Calculated properties

At the r2SCAN meta-GGA level, a free-standing 0.65 nm thick (0001) film of Os (space group P63/mmc) (3 atomic layers, with 7.7 N atoms/nm² adsorbed in an ordered layer on the top face) (remark: not checked against measurements) shows an energy of adsorption per nitrogen atom from 1/2 N2, negative when bound, neglecting zero-point vibrations of -0.35 eV.

According to r2SCAN meta-GGA, an extra W atom in phosphosilicate glass with one P to eight Si (charge +3, mean over cells' lowest sites) (remark: this method missed its lab check; the glass is a bond-switching model) has a separation of the tungsten atom from its closest neighbor of 1.87 Å.

According to r²SCAN+rVV10, (Mg, Zr) co-doped layered hexagonal GaN with 8.33% Mg and 8.33% Zr on the cation sites, layers held flat (epitaxial constraint: wurtzite-phase (0001), biaxial strain +2%, single quasirandom configuration, Ga40Mg4Zr4N48) has an effective coordination number of nitrogen of 3.4 and a d_mean(N), bond length of 1.925 Å.

At the DFT-LDA level, Sc/W-codoped HfO2 in the antipolar Pbca phase, 12.5 cation% Sc and 6.25 cation% W (cell and ions relaxed to zero stress, single Hf26Sc4W2O64 SQS cell) (remark: not checked against measurements) shows a shortest pseudocubic lattice parameter of 4.933 Å, an intermediate pseudocubic lattice parameter of 4.989 Å and a longest pseudocubic axis of 5.161 Å.

At the optB86b-vdW on r²SCAN geometries level, Sc on Nb's site in Nb4N3 (space group I4/mmm) (the lowest of the inequivalent sites, rich limits set by the pure elements or spontaneous vacancies, ignoring other compounds) (remark: not checked against measurements) shows a Sc impurity formation energy in the Nb-rich limit, referenced to bulk Sc of -1.63 eV and a Sc impurity formation energy in the N-rich limit, referenced to bulk Sc of -3.64 eV.

At the transition-state theory with Eckart tunneling on PBE0-D3(BJ)//ωB97X-D3(BJ) level, the gas-phase protolysis MnCp2 + PH3 → Mn(PH2)Cp + CpH (remark: the same calculation in ωB97M-V missed its lab check on rates; a ground state's spin is unsure) shows a log10 k at 100 °C (high-pressure limit, k in cm³ molecule⁻¹ s⁻¹) of -23.2, a log10 k at 200 °C (high-pressure limit, k in cm³ molecule⁻¹ s⁻¹) of -21.1, a log10 k at 300 °C (high-pressure limit, k in cm³ molecule⁻¹ s⁻¹) of -19.6 and a log10 k at 400 °C (high-pressure limit, k in cm³ molecule⁻¹ s⁻¹) of -18.6.

According to LC-ωPBE-D3(BJ)/SMD//B3LYP-D4, Si-N bond breaking by 2 HF (aqueous, Si3N4 cluster model Si(NH2)2(OH)-NH2) (3 further explicit H2O molecules, [etchant] 1 M, preassociated, second alternative path, associative pathway) (remark: this method missed its lab check; ωB97M-V's Si-N barriers are far below those from measured etch rates) has an effective activation Gibbs energy at 25 °C (maximum rise above the lowest preceding minimum, reactants included) of 51.9 kJ/mol.

At the rev-vdW-DF2 level, Rh(CH2CHCHCH2)Cp adsorbed on Rh(211) precovered with 7.9 NH per nm² (1.78 nm² cell) (remark: this method missed its lab check on clean surfaces) shows a formation energy (against Rh(CH2CHCHCH2)Cp(g)) of -0.96 eV.

At the harmonic transition-state theory on r²SCAN+rVV10//rev-vdW-DF2 level, the surface reaction Hf(N(CH3)2)4(NH3)* → Hf(N(CH3)2)4* + NH3* on HfN(100) with mixed Hf/N termination (remark: the same calculation in rev-vdW-DF2 missed its lab check on barriers) shows a log10 kf(200 °C) in s⁻¹ of 10.2, a log10 kf(300 °C) in s⁻¹ of 11.0, a log10 kf(400 °C) in s⁻¹ of 11.5 and a 300 °C reverse rate constant per site at unit coverages, log10(k/s⁻¹) of 2.2.

At the rev-vdW-DF2//r²SCAN+rVV10 level, the ligand transfer F* + SiCl2(CH3)2 → Cl* + SiFCl(CH3)2, which hands Cl to a top Zr atom (originally bonded to 6 F) on ZrF4(-111) in the β phase (A = 1.80 nm² per surface cell) (remark: r2SCAN+rVV10 missed its lab check on barriers; the barrier may be largely the molecule's release from another site) shows an activation energy from the adsorbed state of 0.96 eV, an ETS − E_separated reactants of 0.44 eV, a reverse reaction barrier with the products still adsorbed of 0.94 eV and an effective activation energy Ea,eff (largest uphill climb from any state to a later one, desorption included) of 0.96 eV.

At the CCSD(T)//PBE0-D3(BJ) level, the gas-phase reaction CuCl → Cu + Cl (remark: the program warned about an electronic state) shows a DH_298 (bond dissociation enthalpy) of 363.9 kJ/mol.

According to HSE06 hybrid DFT, interstitial H near the interface of amorphous SiO2 on β-Ga2O3(-201) (1.6 Å into the amorphous SiO2 from interface 2, bonded to 1 O at charge +1, bonded to 1 Ga at charge -1) (remark: one site in one model; a metastable level; the H stays a proton, with its electrons on the stack's own atoms; this method missed its lab check) has a thermodynamic transition level ε(0/-1) relative to the β-Ga2O3 VBM of 1.93 eV, a transition level below conduction band of β-Ga2O3 (0/-1) of 2.26 eV, a 0/-1 trap level above the valence band edge of amorphous SiO2 of 2.34 eV and an energy from the 0/-1 transition level up to the amorphous SiO2 CBM of 5.13 eV.

At the TASK on r²SCAN geometries level, 4H-SiC (P63mc) with Be on 2.78% of the Si sites (1.3×10²¹ cm⁻³) (periodic array of neutral dopants, site beside 4 C (hexagonal), at the undoped r2SCAN lattice, site symmetry 3m, no spin-orbit coupling) (remark: not checked against measurements; another form is close in energy, and other methods may prefer it) shows a Fermi energy measured down from the top of the valence band in the dopant-free host with as many holes and a uniform neutralizing background of 0.319 eV.

According to r²SCAN+rVV10, a wurtzite Al0.67Sc0.33N(0001) film sandwiched between Ti-terminated TiN(111) electrodes under short-circuit conditions (8 cation planes thick, ordered alloy with zigzag chains of the rarer cation, rock-salt TiN strained to fit the film, abrupt single-domain model, polarized from bottom to top, with one added N atom in the layer of cation plane 7 from the bottom, one per 55 Å², neutral cell, planes counted from the interface that the polarization points away from) (remark: not checked against measurements; the electrode is strained by up to 5.6%; the defect may be spread over several sites) has a defect-induced band shift in cation layer 1 with respect to the Fermi level of -0.05 eV, a defect-induced band shift in cation layer 2 with respect to the Fermi level of -0.18 eV, a defect-induced band shift in cation layer 3 with respect to the Fermi level of -0.32 eV, a defect-induced band shift in cation layer 4 with respect to the Fermi level of -0.48 eV, a defect-induced band shift in cation layer 5 with respect to the Fermi level of -0.66 eV and a defect-induced band shift in cation layer 6 with respect to the Fermi level of -0.78 eV.

At the HSE06 on r²SCAN geometries level, an O atom (bonded to 4 Zn; 3.94 Å from the defect) at interstitial H (charge -1; as a hydroxyl; nearest metals Zn at 2.5 Å, Zn at 2.6 Å, Ga at 2.6 Å, Zn at 2.7 Å and Zn at 3.0 Å) in amorphous In-Ga-Zn oxide (In:Ga:Zn = 5:1:6) (remark: such values missed their lab check; a learned potential made the glass; it may ionize in a larger cell; metals trap two of the electrons, and in HSE06 such forms are almost never as stable as charge +1; includes a lasting rearrangement of the glass) shows a ¹⁷O C_Q of -2.10 MHz.

At the one-shot HSE06 on r²SCAN+rVV10 orbitals and geometries level, a freestanding (100)-oriented Hf0.5Zr0.5O2 thin film 6 cation layers thick, cut from the ferroelectric orthorhombic Pca2_1 phase (polarization along the c axis, alternating Hf/Zr layers, coverage of 2 HCl per 26 Å² on each surface) (remark: not checked against measurements; the bare film is only metastable) shows a ΔE_ads per HCl vs. the bare slab (exothermic if negative) of -1.124 eV.